Calculated properties

formula  symmetry  system  functional  remark  result
Zn$_{2}$Hg$_{3}$S$_{5}$  I-4m2  -  MS-PBEl  -  V/N 24 Å³/atom
MnK$_{2}$Cl$_{4}$Br$_{2}$  I4/mmm  -  PBEsol+SOC  -  magnetic moment per atom 0.3 Bohr magnetons per atom
NiLaAs$_{2}$  P4/nmm  (001) plane strained biaxially by +1%  HSE06  -  N(E) within ~0.2 eV of E$_{F}$ 0.384 states/eV per atom; E(ε) − E(0) 1.924 meV atom⁻¹; direction-averaged in-plane stress σ$_{ip}$ (positive for tension) 1.580 GPa
Ti$_{2}$Al$_{2}$O$_{7}$  C2/c  P = 12 GPa  HSE06+BSE  -  exciton binding energy (lowest direct state) 0.992 eV; spectral position of the lowest-energy bright exciton 3.844 eV; 589 nm refractive index with excitonic contributions included 2.192
Sr2S3  P-1  -  AM05  -  theoretical minimum direct band gap 1.601 eV
ZrAg3  P4/nmm  -  LDA  doubtful: it includes the strain energy of another functional's geometry  formation energy from the elements 0.0 eV/atom
Si$_{2}$H$_{6}$Cl$_{5}$SeTa  Cmc2$_{1}$  -  HSE06+D3  -  mass density 2.603 g/cc; average nearest-neighbor distance 1.865 Å; cell parameter a 8.423 Å; b 13.26 Å; c lattice constant 11.41 Å; mean distance between the silicon site and the 3 closest atoms 1.474 Å
AlCr$_{2}$YO$_{6}$  R3  62% unlike-species pairs, R3 ordering  r²SCAN+rVV10  not the ground state  theoretical energy gap 2.4 eV
La2Sn2O5Se2  I4/mmm  -  MACE-MPA-0+D3(BJ) (machine-learned potential)  without LO-TO splitting  highest-frequency Γ mode without LO–TO splitting 886 cm^-1
Al$_{2}$In$_{3}$BP$_{6}$  P3m1  P = 3 GPa  r2SCAN  -  cell parameter a 3.876 Å; c lattice constant 19.25 Å; mass density 3.945 g/cc; average nearest-neighbor distance 2.306 Å; minimum distance from B to its nearest neighbors 1.927 Å; largest B–ligand distance in the first coordination shell 1.927 Å
MgCd$_{3}$S$_{3}$Se  P4/mmm  -  PET-MAD-S 1.6 (machine-learned potential)  -  formation energy from the elements -0.9 eV/atom
PdHf$_{3}$O  Cmcm  -  PBEsol  -  lowest ω$_{opt}$(Γ) (< 0 if imaginary) 61.72 cm^-1
Pd$_{6}$Ta$_{7}$  R-3m  -  HSE06  -  V/N 16 Å³/atom
NiZr$_{3}$O  Cmcm  -  r2SCAN  -  theoretical energy gap 0.0 eV
AgPd$_{2}$Ge  P4/mmm  -  HSE06  -  theoretical energy gap 0.0 eV
SnGa$_{2}$MgN$_{4}$  Pmm2  -  PBEsol  -  CBM effective mass 0.11 m_0